[r2SCAN with HSE06 band edges] RbH2PO2 (Pnma), H(i) defect: transition level ε(1+/1-) measured from the VBM = 4.31 eV, transition level ε(1+/1-) measured down from the CBM = 2.47 eV
[HSE06] SrLuCuS3 (Cmcm), N(S) defect, on the 4c site with fractional coordinates (0, 0.93, 0.25) (remark: further charges may be stable): acceptor ionization energy (0/1-) = 0.39 eV, transition level ε(0/1-) measured down from the CBM = 1.88 eV
[DD-RSH-CAM] Cu6Zn3As4S12 (R3), Al(Zn) defect (remark: further charges may be stable): transition level ε(1+/1-) measured from the VBM = 1.19 eV, transition level ε(1+/1-) measured down from the CBM = 0.76 eV
[HSE06] InGaAlSb3 (Imm2), Si(Al) defect: transition level ε(1+/0) measured from the VBM = 0.95 eV, donor ionization energy (1+/0) = 0.00 eV
[PBE0] HfZrO4 (Pc), Sr on Hf's site next to interstitial H, an ordered alloy: transition level ε(1-/3-) measured from the VBM = 4.44 eV
[r²SCAN] zinc-blende GaAs (F-43m), S on As's site next to interstitial H: transition level ε(2+/0) measured from the VBM = 0.12 eV
[r2SCAN with HSE06 band edges] GaAl2As3 (Cc), As on Ga's site: transition level ε(2+/1+) measured from the VBM = 0.54 eV, transition level ε(2+/1+) measured down from the CBM = 1.54 eV, transition level ε(1+/0) measured from the VBM = 0.99 eV, donor ionization energy (1+/0) = 1.09 eV, acceptor ionization energy (0/1-) = 2.00 eV, transition level ε(0/1-) measured down from the CBM = 0.08 eV
[r2SCAN+rVV10 with HSE06 band edges] SiAsTe3 (R-3), Br(Te) defect (remark: further charges may be stable): transition level ε(1+/3-) measured from the VBM = 0.53 eV, transition level ε(1+/3-) measured down from the CBM = 0.50 eV
[r²SCAN] monoclinic HfO2 (P21/c), Si(Hf)-La(Hf) (remark: some electrons of La_Hf–Si_Hf(-3) may be the host's own): transition level ε(1-/3-) measured from the VBM = 4.52 eV
[r2SCAN+rVV10 with HSE06 band edges] InAlTe3 (Cc), Mg on Al's site: acceptor ionization energy (0/1-) = 0.07 eV, transition level ε(0/1-) measured down from the CBM = 1.53 eV
[PBE0] bixbyite In2O3 (Ia-3), Mg on In's site next to Si on In's site (remark: the host may rearrange around Mg_In–Si_In(+2)): transition level ε(2+/1+) measured from the VBM = 0.89 eV
[r2SCAN with HSE06 band edges] Bi6SeO12 (R-3), Mg(Bi) defect (remark: further charges may be stable): transition level ε(1+/1-) measured from the VBM = 0.90 eV, transition level ε(1+/1-) measured down from the CBM = 2.13 eV